At the DFT-r2SCAN level, Cu5IrLa3 (space group P-6m2) shows an average volume per atom of 20.9 A^3/atom.